Calculated properties

the Σ61 (954)[-111] symmetric tilt grain boundary in fcc Ir
functional: DFT (r2SCAN)
remark: not checked against measurements
work of separation: 4.55 J m⁻²

Σ43 (335)[1-10] symmetric tilt grain boundary in CsCl-type RuAl
functional: RPBE
remark: not checked against measurements; may depend on the cell's size
work of separation: 3.64 J m⁻²

the (312) twin boundary in θ-CuAl2
functional: DFT (r2SCAN)
remark: not checked against measurements; the cut leaves faces that lie above the crystal's plain ones
work of separation: 2.34 J m⁻²

CsCl-type RuSi(110) / O (6.7 atoms/nm²) / CsCl-type RuSi(110) stack, bottom-to-top order, close-packed directions parallel
functional: DFT (r2SCAN)
remark: this method missed its lab check; an idealized interface; the parted faces rebuild; a lower structure may exist
work of separation W$_{sep}$ at the weakest plane: 2.15 J m⁻²

Σ41 (443)[1-10] symmetric tilt grain boundary in bcc Mo
functional: DFT (r2SCAN)
remark: not checked against measurements
work of separation: 4.38 J m⁻²

Σ = 59 (553) symmetric tilt grain boundary about the [1$\bar{1}$0] axis in fcc Ag
functional: DFT (r2SCAN)
remark: not checked against measurements
work of separation: 1.54 J m⁻²

the Σ11 (332)[1-10] symmetric tilt grain boundary in bcc W
functional: RPBE
remark: not checked against measurements
work of separation: 4.56 J m⁻²

the Σ11 (113)[1-10] symmetric tilt grain boundary in fluorite CoSi2
functional: DFT-PBEsol
remark: not checked against measurements; may include another fault beside the boundary; a lower structure may exist
work of separation: 3.49 J m⁻²

CsCl-type NiAl(110) / N (6.9 atoms/nm²) / CsCl-type NiAl(110) stack, bottom-to-top order, close-packed directions parallel
functional: DFT-PBEsol
remark: the same calculation in r2SCAN missed its lab check; an idealized interface; a lower structure may exist
work of separation W$_{sep}$ at the weakest plane: 2.85 J m⁻²

(31$\bar{4}$2) twin boundary in hcp Os
functional: DFT-PBEsol
remark: not checked against measurements
work of separation: 5.94 J m⁻²

Σ13 (510)[001] symmetric tilt grain boundary in diamond-cubic Ge
functional: DFT-PBEsol
remark: not checked against measurements; may depend on the cell's size
work of separation: 1.58 J m⁻²

N-decorated C54 TiSi$_{2}$(001)/C54 TiSi$_{2}$(001) interface (11.9 N atoms nm⁻²), named from the bottom of the stack upward, close-packed rows mutually parallel, a and c taken as the shortest and longest axes
functional: RPBE
remark: the same calculation in r2SCAN missed its lab check; an idealized interface; the parted faces rebuild
work of separation W$_{sep}$ at the weakest plane: 1.00 J m⁻²

Σ3 (111)/(111)[1$\bar{1}$0] symmetric tilt GB of fcc Cu
functional: DFT (r2SCAN)
remark: not checked against measurements
work of separation: 3.15 J m⁻²

the Σ19 (331)[1-10] symmetric tilt grain boundary in fcc Rh
functional: DFT (r2SCAN)
remark: not checked against measurements
work of separation: 3.84 J m⁻²

Σ37 (43-70)[0001] symmetric tilt grain boundary in hcp Ru
functional: DFT (r2SCAN)
remark: not checked against measurements; the work of separation may be too high; may not be converged; may depend on the cell's size
work of separation: 5.76 J m⁻²

the (109)[010] symmetric tilt grain boundary in C11b WSi2
functional: DFT (r2SCAN)
remark: not checked against measurements
work of separation: 3.45 J m⁻²

the CsCl-type RhAl(110) / 8 C atoms per nm² / CsCl-type RhAl(110) junction, listed from the bottom up, close-packed rows parallel
functional: DFT-PBEsol
remark: the same calculation in r2SCAN missed its lab check; an idealized interface
work of separation W$_{sep}$ at the weakest plane: 2.89 J m⁻²

Σ33 (554)[1$\bar{1}$0] STGB in FCC Al
functional: DFT-PBEsol
remark: not checked against measurements
work of separation: 1.64 J m⁻²

Σ9 (221)[1-10] symmetric tilt grain boundary in rock-salt ZrN
functional: DFT (r2SCAN)
remark: not checked against measurements
work of separation: 3.04 J m⁻²

twin boundary on the (433) plane of β-Sn
functional: DFT (r2SCAN)
remark: not checked against measurements; r2SCAN puts another bulk phase lower; a lower structure may exist; the work of separation may be too high; may not be converged; the cut leaves faces that lie above the crystal's plain ones; may depend on the cell's size; the boundary is a wide layer
work of separation: 0.80 J m⁻²

Σ5 (110)/(7-10)[001] asymmetric tilt grain boundary in bcc Ta
functional: DFT-PBEsol
remark: not checked against measurements; may depend on the cell's size
work of separation: 3.85 J m⁻²

Σ13 (31-40)[0001] symmetric tilt grain boundary in hcp Hf
functional: RPBE
remark: not checked against measurements; the work of separation may be too high; may not be converged; the cut leaves faces that lie above the crystal's plain ones; may depend on the cell's size; the boundary is a wide layer
work of separation: 2.95 J m⁻²

the Σ3 (11-1)/(-1-15)[1-10] asymmetric tilt grain boundary in fluorite NiSi2
functional: DFT (r2SCAN)
remark: not checked against measurements; the cut leaves faces that lie above the crystal's plain ones
work of separation: 2.46 J m⁻²

Σ7 (321)[-111] symmetric tilt grain boundary in diamond-cubic Si
functional: hybrid DFT (HSE06)
remark: not checked against measurements
work of separation: 2.64 J m⁻²

Σ75 (7-51)[11-2] symmetric tilt grain boundary in fcc Au
functional: DFT (r2SCAN)
remark: not checked against measurements; a lower structure may exist; the work of separation may be too high; may not be converged; may depend on the cell's size; the boundary is a wide layer
work of separation: 1.87 J m⁻²

Σ43 (761)[-111] symmetric tilt grain boundary in bcc Nb
functional: DFT (r2SCAN)
remark: not checked against measurements
work of separation: 3.92 J m⁻²

Σ83 (119)[1-10] symmetric tilt grain boundary in rock-salt TiN
functional: RPBE
remark: not checked against measurements
work of separation: 1.00 J m⁻²

Sigma 3 (55$\bar{1}$)/(117)[1$\bar{1}$0] asymmetrical tilt GB in TaC with the NaCl structure
functional: DFT (r2SCAN)
remark: not checked against measurements; a lower structure may exist
work of separation: 3.95 J m⁻²

the (40-41) twin boundary in WC-type MoP
functional: RPBE
remark: not checked against measurements; the cut leaves faces that lie above the crystal's plain ones
work of separation: 2.80 J m⁻²

(01-12) twin boundary in corundum Al2O3
functional: hybrid DFT (HSE06)
remark: not checked against measurements
work of separation: 2.88 J m⁻²

(10$\bar{1}$3) twin–matrix interface in WC-type WC
functional: RPBE
remark: not checked against measurements
work of separation: 5.67 J m⁻²

MnP-type PtSi(010) / O (3 atoms/nm²) / MnP-type PtSi(010) stack, bottom-to-top order, close-packed directions parallel
functional: DFT (r2SCAN)
remark: this method missed its lab check; an idealized interface; the parted faces rebuild; a lower structure may exist
work of separation W$_{sep}$ at the weakest plane: 2.46 J m⁻²